1. Mo(110)-(2×1) with 0.5 ML of O in threefold hollow sites, surface Mo atom (bonded to O and 10 Mo, and to O of the adsorbate; 1.1 Å below the adsorbate-free surface's top heavy atom) beside intact adsorbed acetic acid, surface concentration Γ = 0.89 nm⁻²: RPBE ΔSCF on r2SCAN+rVV10 geometries core-level Mo 3d5/2 binding energy (from the Fermi level, calibrated to one measured line) 228.15 eV, core-level Mo 3d5/2 binding-energy shift (relative to the substrate's own line) 0.25 eV